{"formula": "trigonal selenium", "xc": "PBE+D3(BJ)", "calculated widest gap near the Fermi level [eV]": 0.445, "calculated gap between filled and empty levels [eV]": 0.445, "expt.": "band gap 1.74 eV (hexagonal, 300 K, direct)"}
{"formula": "AuKS", "sg": "Cmcm", "case": "neutral native Au interstitial, 24-atom host supercell", "xc": "PBE+D3(BJ)", "calculated widest gap near the Fermi level [eV]": 1.217, "calculated gap between filled and empty levels [eV]": 0.000}
{"formula": "ordered W0.5Mo0.5O3", "sg": "P4mm", "case": "neutral Mo-on-W antisite defect, 32-atom host supercell", "xc": "HSE03", "calculated widest gap near the Fermi level [eV]": 0.802, "calculated gap between filled and empty levels [eV]": 0.802}
{"formula": "antiperovskite Ca3NBi", "sg": "Pm-3m", "xc": "DFT (PBEsol)", "calculated widest gap near the Fermi level [eV]": 0.343, "calculated gap between filled and empty levels [eV]": 0.343}
{"formula": "ordered In0.5Ga0.5Se0.5Te0.5", "sg": "P3m1", "xc": "HSE06 hybrid DFT", "calculated widest gap near the Fermi level [eV]": 0.441, "calculated gap between filled and empty levels [eV]": 0.441}
{"formula": "Pb3Zr2TiO9", "sg": "Pm", "case": "P substituting for O (site 8 of 9), 11.1% P", "xc": "SCAN", "calculated widest gap near the Fermi level [eV]": 0.737, "calculated gap between filled and empty levels [eV]": 0.000}
{"formula": "ordered Ge1.5Si1.5N4", "sg": "Cc", "case": "substitutional Al on the Ge site (site 1 of 3), 1 of 6 replaced", "xc": "DFT (PBE)", "calculated widest gap near the Fermi level [eV]": 3.170, "calculated gap between filled and empty levels [eV]": 0.000}
{"formula": "beta-silicon nitride", "case": "substitutional O on the N site (site 1 of 2), 1 of 16 replaced", "xc": "DFT (PBEsol)", "remark": "doubtful", "calculated widest gap near the Fermi level [eV]": 4.092, "expt.": "undoped Si3N4 (amorphous): band gap 5.0 eV (approximate value)"}
{"formula": "alpha-gallium(III) nitride", "xc": "DFT-LDA", "calculated widest gap near the Fermi level [eV]": 2.038, "calculated gap between filled and empty levels [eV]": 2.038, "expt.": "band gap 3.39 eV (2H, 300 K)"}
{"formula": "ordered PbS0.25Se0.75", "sg": "Pmm2", "case": "substitutional I on the Se site (site 2 of 2), dopant: I, 16.7%", "xc": "rev-vdW-DF2", "calculated widest gap near the Fermi level [eV]": 0.336, "calculated gap between filled and empty levels [eV]": 0.000}
{"formula": "Na2MoO4 (sodium molybdate)", "sg": "I41/amd", "xc": "DFT (PBE)", "calculated widest gap near the Fermi level [eV]": 4.374, "calculated gap between filled and empty levels [eV]": 4.374, "expt.": "Na2MoO4 (Fd-3m): optical gap 4.57 eV (absorption edge from [F(R)hv]^2 plot, UV-Vis diffuse reflectance)"}
{"formula": "Tl2SiF6 (thallium(I) hexafluorosilicate)", "sg": "Fm-3m", "case": "substitutional Pb on the Tl site, 1 of 8 replaced", "xc": "PBE0@PBE", "calculated widest gap near the Fermi level [eV]": 4.440, "calculated gap between filled and empty levels [eV]": 1.750, "net spin moment of the cell [μB]": 1, "largest spin moment on one atom [μB]": 0.213}